thermal ALD Ir on Ir(111), pulse sequence Ir(CH2CHCH2)(CO)3 → O2 → H2, doses: 10 Pa for 2 s then 100 Pa for 10 s then 100 Pa for 10 s, with 5 s purges by a mean-field microkinetic model on r²SCAN+rVV10//rev-vdW-DF2 (worse than guessing on published processes) (remark: this model missed its lab check; the model has no sink for the precursor's carbon, so any that stays limits growth; self-limited growth) → net Ir growth per cycle (100 °C) 1.4 atoms/nm²